kesterite-type copper zinc germanium sulfide, nickel substituting for copper (site 2 of 2), 25% Ni doping by PBEsol → total magnetization of the cell 0.953 μ_B, largest local spin magnetic moment μ$_{spin}$ 0.573 μ_B
TaV$_2$Ir$_3$Rh$_3$Co$_3$ [P$\bar{1}$] by r2SCAN → avg. distance from Ta to its 12 NNs 2.662 Å
Y2ScNiCu2Al3 [Amm2] by HISS → D(E) averaged from about 0.4 eV below to about 0.4 eV above E$_F$ 0.519 states/eV per atom
KRbU$_2$O$_6$ [Fm$\bar{3}$m] by PBEsol → total magnetic moment per atom 0.20 μB/atom